Computed values

formula, system, functional, remark, "E(+1/0) − EV, with EV of Si0.75Ge0.25 [eV]"
SiO2 on Si0.75Ge0.25(001) strained to Si, "Si dangling bond (backed by two Si and one Ge, a centre of the Pb family) with added O near the interface, 0.9 Å into the Si0.75Ge0.25 from interface 1", TASK, one site in one model; one charge is only metastable; a lower structure may be missing; the passivant also bonds to other atoms; includes a wider rearrangement of the stack; its rebonding leaves an atom further out short of a bond; the same calculation in HSE06 missed its lab check, -0.28